## Nb2Si (211) (space group I4/mcm, No. 140)
r2SCAN results
surface energy: 2.53 J/m²

## antifluorite silver telluride (space group Fm-3m, No. 225)
r²SCAN+rVV10 results
density: 7.77 g/cm³
energy above competing phases: 65 meV/atom
cohesive energy: 2.96 eV/atom
states at Fermi level: 0.00 per eV per atom
expt.: density = 8 g/cm³ (β, cubic, X-ray); Ag2Te (P21/c): cohesive energy = 2.82 eV per atom (heats of formation)

## CdCu2S3SeSi (space group Cm, No. 8), temperature: 300
Boltzmann equation in the hybrid HSE06 results
mean lattice thermal conductivity at 300 K by the Boltzmann equation in HSE06: 3.94 W/(m K)
lattice thermal conductivity in its worst direction at 300 K by the Boltzmann equation in HSE06: 3.11 W/(m K)
ratio of the best direction's lattice thermal conductivity to the worst's at 300 K by the Boltzmann equation in HSE06: 1.45
mean width of the phonons, as a share of their frequency, at 300 K by the Boltzmann equation in HSE06: 3.40 %

## Co3Fe5 (space group Im-3m, No. 229), j: 0.5, double counting: fixed, bands: r2scan, kelvin: 600
r²SCAN+DMFT at 600 K with J = 0.5 eV and a fixed double counting, paramagnetic, with an assumed rate for phonons results
paramagnet's resistivity at 600 K by DMFT: 33.8 μΩ cm
paramagnet's Seebeck coefficient at 600 K by DMFT: 0.0 μV/K